Simulation summary

Q: What does DFT (r2SCAN) give for Mg3Ru2 in P4132?
A: The elastic modulus c11 is 170 GPa, the elastic modulus c12 is 89.3 GPa and the elastic modulus c44 is 67.8 GPa.

Q: What does DFT (r2SCAN) give for Ca2NF in No. 166?
A: The elastic modulus c11 is 169 GPa, the elastic modulus c12 is 42.8 GPa, the elastic modulus c13 is 36.7 GPa, the elastic modulus c33 is 115 GPa, the elastic modulus c44 is 38.5 GPa and the elastic modulus c14 is -8.3 GPa.

Q: What does r2SCAN+rVV10 give for C13H14CdCl2N2 in No. 13?
A: The elastic modulus c44 is 7.6 GPa, the elastic modulus c55 is 6.6 GPa, the elastic modulus c66 is 10.5 GPa, the elastic modulus c15 is -1.4 GPa, the elastic modulus c25 is 0.3 GPa and the elastic modulus c35 is -1.0 GPa.

Task: estimate the DFT (r2SCAN) result for La4YN4 in C2/m.
Answer: elastic modulus c11 161 GPa, elastic modulus c12 47.3 GPa, elastic modulus c13 36.3 GPa, elastic modulus c22 169 GPa, elastic modulus c23 40.2 GPa and elastic modulus c33 136 GPa

Task: estimate the r2SCAN+rVV10 result for Y3ZnTe in C2/m.
Answer: elastic modulus c46 5.2 GPa

Task: estimate the DFT (r2SCAN) result for PaK2F7 in No. 15.
Answer: elastic modulus c44 3.8 GPa, elastic modulus c55 24.0 GPa, elastic modulus c66 17.6 GPa, elastic modulus c15 -6.0 GPa, elastic modulus c25 2.6 GPa and elastic modulus c35 -16.5 GPa

Task: estimate the r2SCAN+U result for Mn2ZnO4 in No. 8.
Answer: elastic modulus c11 263 GPa, elastic modulus c12 138 GPa, elastic modulus c13 111 GPa, elastic modulus c22 258 GPa, elastic modulus c23 121 GPa and elastic modulus c33 280 GPa

Task: estimate the DFT (r2SCAN) result for In3AgBa2 in No. 8.
Answer: elastic modulus c44 21.0 GPa, elastic modulus c55 12.7 GPa, elastic modulus c66 20.7 GPa, elastic modulus c15 0.2 GPa, elastic modulus c25 2.8 GPa and elastic modulus c35 -4.9 GPa